An O atom (bonded to 1 In, 1 Ga and 1 Zn; to 1 In, 1 Ga and 2 Zn without the defect; 2.54 Å from the defect) at an O vacancy holding one H (charge +1; as H on metal; the missing O was bonded to 2 In and 1 Ga; nearest metals In at 2.0 Å, In at 2.2 Å, Ga at 2.9 Å, Ga at 3.1 Å and Zn at 3.2 Å) in amorphous InGaZnO4 of low density (5.53 g/cm³) was studied in r2SCAN meta-GGA (remark: not checked against measurements; a learned potential made the glass; without the cell's charged background, about 0.2 eV higher per unit of positive charge; with the core hole its sign may differ), where its initial-state O 1s binding energy relative to the average for oxygen in the defect-free film equals 0.15 eV and its initial-state O 1s core-level shift (CLS) from the same atom's binding energy in the pristine structure equals -0.04 eV.